Simulation summary

SrGeH₆ (space group Fm3̄m) by DFT-HSE06 => enthalpy of formation 0.07 eV atom⁻¹
ordered Ca₂Si₀.₅Ge₀.₅O₄ (space group Cmmm) by DFT-HSE06 => enthalpy of formation -2.80 eV atom⁻¹
ordered Mg₀.₂Cd₀.₈S₀.₆Se₀.₄ (space group R3m) by DFT-PBEsol => enthalpy of formation -0.76 eV atom⁻¹
Mn-Mo-Rh compound MnMoRh₂ (space group P4/mmm) by DFT-PBEsol (remark: not the ground state) => enthalpy of formation -0.11 eV atom⁻¹
W2CoPt (space group Pmmm) by LAK (remark: doubtful: it includes the strain energy of another functional's geometry) => enthalpy of formation 0.06 eV atom⁻¹
francium mercury phosphide (Fr₄HgP₂) (space group R3̄m) by PET-MAD-S 1.6 (machine-learned potential) => enthalpy of formation -0.39 eV atom⁻¹
TiNbCo5Pt (space group Pmm2) by mBEEF => enthalpy of formation -0.31 eV atom⁻¹
C8H6O2 (space group P21/c) by PBEsol+D3(BJ) (remark: doubtful: it includes the strain energy of another functional's geometry) => enthalpy of formation -0.13 eV atom⁻¹